Within r2SCAN, tetragonal Al5Ru4Ni (space group P4/mmm) is found to have a cell volume per atom of 13.0 Å³/atom.
Within r2SCAN with spin–orbit coupling, monoclinic C2H6NO4RbS2 (space group P21/c) is found to have an energy separation of the spin-split valence bands of 0.00 meV, a valence-band spin-splitting coefficient α of 0.00 eV Å, a spin-splitting energy ΔE (CB) of 0.00 meV and a conduction-band spin-splitting coefficient α of 0.00 eV Å.